GAM gives tetragonal Zr4Ir4FeCoNi2Al4 (I-42m) a magnetic moment of 0.16 Bohr magnetons per atom.
r²SCAN+rVV10 predicts that NbPt2S3Te3 (Cm) has an average distance d_avg from S to the 3 nearest atoms of 2.442 Å.